Within B3LYP-D4/C-PCM, transition state 1 in the aqueous-phase Cd–Te scission of the CdTe model cluster Cd(OH)(H₂O)₂-TeH by HF (3 further explicit waters, etchant at 1 mol/L, a path on which the metal first binds the new group; at this point: Cd-F forms) is found to have a Cd(central)–Te(leaving) bond length of 2.778 Å, a magnitude of the imaginary frequency ν‡ of 70 cm^-1, a Cd···F distance for the bond being formed of 2.610 Å and an angle of the bond being formed to the leaving-group bond of 172 degrees.
Within rev-vdW-DF2, the band of the antisymmetric C-H stretch of CH3 bonded to Mo and Si (2 modes per cell) at the reacting site before the step F* + SiMe3* → SiMe3F (earlier: SiMe3F dissociates at its bond to F) on clean Mo(110) (supercell cross-section 1.1 nm²) (remark: such values missed their lab check in r2SCAN+rVV10) is found to have a harmonic freq. (intensity-weighted avg.) of 3015 cm^-1.
Within r²SCAN ΔSCF on r²SCAN+rVV10 geometries, a Cl atom (bonded to Si, and to Hf of the surface; Cl-Si 2.37 Å, Cl-surface Hf 2.70 Å; one of 2 alike) of intact adsorbed Si2Cl6 on pristine (1̄11) facet of m-HfO₂ (surface concentration Γ = 0.76 nm⁻²) (remark: not checked against measurements; at best metastable, as a reacted form is lower) is found to have a Cl 2p3/2 XPS chemical shift referenced to the Cl atom bonded to Si in the free Si₂Cl₆ molecule of -2.78 eV, a Cl 2p3/2 binding-energy shift excluding final-state relaxation, relative to Cl bound to Si in gaseous Si₂Cl₆ of -1.24 eV and a Cl 2p3/2 core-level shift minus its initial-state part, relative to Cl bonded to Si in gas-phase Si₂Cl₆ of -1.54 eV.
Ir in place of one Al atom 5.4 Å below the Al-terminated Al3Ti(110) surface was studied in RPBE on rescaled rev-vdW-DF2 geometries (remark: the same calculation in rev-vdW-DF2 missed its lab check on pure metals), where its substitution energy of Ir for Al relative to bulk Ir and bulk Al equals -0.48 eV.
Within r2SCAN, Zr on La's site next to interstitial O in hexagonal La2O3 [P-3m1] (charge +1, on the O site with 6 La at 2.73 Å) is found to have an average net Bader charge of 2 lanthanum atoms at a distance of 3.1 Å from the defect centre of 2.12 e, a Bader charge of one O atom 3.1 Å from the defect center of -1.36 e, a Bader charge of one La atom 3.4 Å from the defect center of 2.11 e, a Bader charge of one O atom 3.5 Å from the defect center of -1.36 e, a Bader charge of one O atom 3.6 Å from the defect center of -1.42 e and a Bader charge of one La atom 3.7 Å from the defect center of 2.11 e.
Within optB88-vdW on rev-vdW-DF2 geometries, an ordered monolayer of the phosphonic acid C11H23O3P (R-PO(OH)2 → RPO3H* + ½ H2, R = undec-10-enyl) on clean Pt(111) (remark: this kind of calculation missed its lab check; at one density or more, includes a rearrangement of the surface) is found to have a SAM packing density with the lowest energy per adsorbate (3.75 vs 4.28 vs 5) of 5.00 molecules/nm².
Within LAK on r²SCAN geometries, a Zn atom (bonded to 4 O; 3.72 Å from the defect) at an O vacancy holding one H (charge -1; as H on metal; the missing O was bonded to 2 In and 1 Zn; nearest metals Zn at 1.9 Å, In at 2.1 Å, In at 2.2 Å, Zn at 2.6 Å and Zn at 2.9 Å) in amorphous InZnO_x (In/Zn = 1/3) (remark: such values missed their lab check; a learned potential made the glass; it may ionize in a larger cell; metals trap two of the electrons, and in HSE06 such forms are almost never as stable as charge +1) is found to have a zinc-67 quadrupolar coupling C_Q of 19.1 MHz.
Within r2SCAN, the boron-vacancy pair (B_C–Va_C) in 4H-SiC [P6₃mc] (C(k) and C(k) sites, total magnetization 1 μ_B (q = 0) and 0 μ_B (q = -1)) (remark: from an extrapolated curve; such barriers missed their lab check, and real ones can be far lower) is found to have a classical hole-capture energy barrier from the crossing of the configuration-coordinate curves, initial charge -1 of 0.81 eV.
Gold on the gallium site (Au_Ga) in GaN (charge 0, spin 1, about Cs symmetry, nucleus: Ga with 4 N at 1.93 to 1.95 Å, 3.32 Å from the atom with the most spin, mean of 2 alike) was studied in PBEsol on HSE06 geometries (remark: the ground state is unsure; the sign means little, as η is near 1), where its ⁶⁹Ga quadrupolar coupling constant CQ equals 5.47 MHz.
Within HSE06, O substituted for the threefold N of a dangling bond backed by two Ga and one Al, near the interface of Si₃N₄ with the polar faces of Al₀.₂₅Ga₀.₇₅N (1.1 Å from the Si₃N₄/N-face Al₀.₂₅Ga₀.₇₅N(0001̄) interface (interface 2), on the Al₀.₂₅Ga₀.₇₅N side) (remark: one site in one model; shallow levels aren't counted) is found to have a thermodynamically stable charge state for all Fermi levels in the Al₀.₂₅Ga₀.₇₅N gap of 0.00 e.
Within a mean-field microkinetic model on r²SCAN+rVV10//rev-vdW-DF2 (worse than guessing on published processes), thermal atomic layer deposition of ruthenium on Ru(0001) from Ru(C₆H₆)(1,3-cyclohexadiene) followed by CH₃CH₂I and then H₂ (doses: 10 Pa for 2 s then 100 Pa for 10 s then 100 Pa for 10 s, with 5 s purges, chd: 1,3-cyclohexadiene) (remark: this model missed its lab check; the model has no sink for the precursor's carbon, so any that stays limits growth; no growth of Ru, with solid C favoured; that may be false, as this functional puts deposition too far uphill; a gap in growth may be false, as a full layer can jam in the model) is found to have a net per-cycle Ru growth at 200 °C of 0.00 atoms/nm² and a net per-cycle Ru growth at 300 °C of 0.014 atoms/nm².
Within HSE06, Al on Hf's site next to Ga on Hf's site in HfZrO4 [Pc] (polar orthorhombic phase, Hf and Zr in alternate (001) planes, charge -1, spin 1/2, about C1 symmetry, nucleus: Zr with 7 O at 2.02 to 2.31 Å, 2.22 Å from the atom with the most spin) (remark: this charge is never the stable one) is found to have a spin-up minus spin-down electron count in the atom's Voronoi cell of -0.008 electrons, a Ns↑ − Ns↓ in the atom's PAW sphere of -0.002 electrons and a d contribution to the site's PAW-sphere spin magnetisation of -0.006 electrons.
Within HSE06, tantalum on the silicon site (Ta_Si) in zircon-type HfSiO₄ (chemical potentials referenced to the elemental phases) (remark: a hybrid suits this metal reservoir poorly; not checked against measurements) is found to have a midgap formation energy of 2.13 eV, a favored charge state for the Fermi level at the gap center of 1 e, an E_form at the VBM (q = +1) of -1.49 eV, an E_form at the VBM (q = 0) of 3.77 eV, an E_form at the VBM (q = -3) of 22.78 eV and an E_form at the VBM (q = -4) of 29.15 eV.
The [1̄21̄0]-oriented step edge on the (101̄0) face of Co [P6₃/mmc] ((404̄1) vicinal slab, no reconstruction, step height 1 layer, terrace width 15.8 Å, short first interlayer spacing on the terrace, second-lowest-energy step-edge termination (PBEsol), minimum coordination number 6 at Co) was studied in r²SCAN+rVV10 on rescaled PBEsol geometries (remark: this method missed its lab check), where its step energy per repeat unit along the edge equals 637 meV and its ledge energy per unit length equals 258.4 meV/Å.
An O atom (bonded to 1 In, 2 Ga and 1 Zn; 2.96 Å from the defect) at an O vacancy holding one H (charge -1; as H on metal; the missing O was bonded to 3 In; nearest metals In at 2.1 Å, In at 2.6 Å, In at 2.6 Å, Ga at 2.6 Å and Ga at 3.1 Å) in non-crystalline In–Ga–Zn oxide with [In]:[Ga]:[Zn] = 2:1:3 was studied in r2SCAN (remark: such values missed their lab check; a learned potential made the glass; the structure isn't a minimum in HSE06; it may ionize in a larger cell; metals trap two of the electrons, and in HSE06 such forms are almost never as stable as charge +1), where its ¹⁷O quadrupolar coupling constant C_Q equals -2.29 MHz and its electric field gradient asymmetry parameter equals 0.32.
Within HSE06 on r²SCAN geometries, an O atom (bonded to 2 In and 1 Ga at 1.82 to 2.26 Å) in amorphous InGaO_x (In/Ga = 3/1) (non-defective cell, melt-quench realization 6) (remark: such values missed their lab check; a learned potential made the glass) is found to have a ¹⁷O quadrupolar coupling constant C_Q of 5.16 MHz.
Within binary-encounter-Bethe (BEB) theory on G0W0 levels//ωB97X-D3(BJ), gaseous AsH(NEtMe)2 (name: bis(ethylmethylamino)arsine) (remark: not checked against measurements) is found to have a total ionization cross section at an incident electron energy of 50 eV of 26.4 Å², a total ionization cross section at an incident electron energy of 70 eV of 27.7 Å², a total ionization cross section at an incident electron energy of 100 eV of 26.7 Å², a total ionization cross section at an incident electron energy of 200 eV of 20.8 Å², a total ionization cross section at an incident electron energy of 500 eV of 12.1 Å² and a total ionization cross section at an incident electron energy of 1000 eV of 7.26 Å².
Within r²SCAN ΔSCF on HSE06 geometries, an O atom (bonded to 1 H at 1.01 Å, 1 Zn at 2.09 Å and 2 In at 2.14 to 2.21 Å; bonded to the added H; 2.3 Å into the amorphous InGaZnO4 from the interface) at a Ga vacancy with added 2 H (charge -1; 2.4 Å into the amorphous InGaZnO4 from the interface) in a stack of all-amorphous SiO₂-on-InGaZnO₄ stack (remark: atoms' shifts narrowly missed their lab check; one small model of the interface; includes a wider rearrangement of the stack; atoms move off their sites) is found to have a ΔEB(O 1s) referenced to the average line position inside the a-InGaZnO₄ layer without the defect of 0.93 eV.
the reaction Si2Cl6* → SiCl2SiCl3* + Cl* on Ni/Si-terminated NiSi(010) (axes b < a < c) was studied in harmonic transition-state theory on rev-vdW-DF2 (remark: this method missed its lab check on barriers; DFT didn't follow the whole path), where its log10(kf/s⁻¹) at 200 °C equals 9.5, its log10(kf/s⁻¹) at 300 °C equals 9.9, its log10(kf/s⁻¹) at 400 °C equals 10.3, its log10(k_rev/s⁻¹) at 300 °C, per site at unit coverages equals -2.7 and its log10 of the reactive sticking probability at 300 °C equals -2.7.
Within r2SCAN, 4H-SiC (P63mc) with Be on 6.25% of the C sites (3.0×10²¹ cm⁻³) (periodic array of neutral dopants, site beside 4 Si (quasi-cubic), at the undoped r2SCAN lattice, site symmetry 3m, no spin-orbit coupling) (remark: not checked against measurements; another form is close in energy, and other methods may prefer it; the valence band edge is ill-defined) is found to have a calculated average majority-spin Be p-level energy in the gap above the valence-band edge of 0.68 eV, a calculated E_min − E_VBM of the majority-spin Be p in-gap band of 0.10 eV, a calculated top of the majority-spin-channel Be p defect band in the gap, referenced to the VBM of 1.01 eV, a degree of filling of the majority-spin beryllium p level in the forbidden gap of 96 % and a share on Be of the majority-spin Be p level in the gap of 29 %.
Gold on the tantalum site (Au_Ta) in anosovite-type Ta₃N₅ (site 8f (6 N, ⟨d⟩ = 2.09 Å), Δμ(Au) = 0 eV, Δμ(Ta) = -1.68 eV) was studied in r²SCAN with HSE06 band edges (remark: not checked against measurements), where its E_form at the VBM (q = 0) equals 7.75 eV, its E_form at the VBM (q = -1) equals 9.17 eV, its E_form at the VBM (q = -2) equals 10.37 eV, its E_form at the VBM (q = -3) equals 11.97 eV, its E_form at the VBM (q = -4) equals 13.38 eV and its midgap formation energy equals 7.75 eV.
Vanadium on the arsenic site in monoclinic As₂Se₃ (occupying 4e with 3 Se neighbours at an average 2.42 Å) was studied in HSE06 (remark: a further charge may be stable; this method missed its lab check), where its highest stable charge state equals 1 e and its lower end of the stable charge-state range equals -1 e.
An In atom (bonded to 5 O; 3.00 Å from the defect) at an O vacancy holding two H (charge 0; as two H on metals; the missing O was bonded to 2 In and 1 Zn; nearest metals Zn at 2.0 Å, In at 2.1 Å, Zn at 2.9 Å, In at 3.1 Å and Zn at 3.4 Å) in non-crystalline In–Ga–Zn oxide with [In]:[Ga]:[Zn] = 2:1:2 was studied in r2SCAN (remark: such values missed their lab check, which had only other elements; a learned potential made the glass; includes a lasting rearrangement of the glass), where its C_Q(¹¹⁵In) equals 383 MHz and its electric field gradient asymmetry parameter equals 0.43.
the aqueous cleavage of the Si-Si bond of SiH(SiH3)F-SiH3 (a cluster model of silicon) by water (helped by H3PO4) (3 further explicit waters, etchant at 1 mol/L, associative path) was studied in LC-ωPBE-D3(BJ)/SMD//B3LYP-D4 (remark: this method missed its lab check), where its G(reactant complex) − G(separated reactants) at 25 °C equals 7.7 kJ/mol, its ΔG at 25 °C from the separated reactants to the first transition state (Si–O bond formation with hydrogen transfer) equals 73.4 kJ/mol, its Gibbs energy change from the separated reactants to the first intermediate (adduct) at 25 °C equals 69.7 kJ/mol, its Gibbs energy change from the separated reactants to transition state 2 (Si–Si bond scission) at 25 °C equals 115.9 kJ/mol, its Gibbs energy of the 2nd intermediate with respect to the infinitely separated reactants at 25 °C (bond ruptured, new group attached to the centre) equals 114.6 kJ/mol and its Gibbs energy ΔG of the post-reactive complex relative to the reactants at infinite separation (25 °C) equals -67.1 kJ/mol.